r²SCAN run on YAg₄ (space group I4/m) finished: imaginary part of the interband dielectric function at 3 eV = 8.7, imaginary part of the interband dielectric function at 5 eV = 6.0
r²SCAN run on La₂Rh₃Ge (space group R3̄m) finished: imaginary part of the interband dielectric function at 3 eV = 16, imaginary part of the interband dielectric function at 5 eV = 11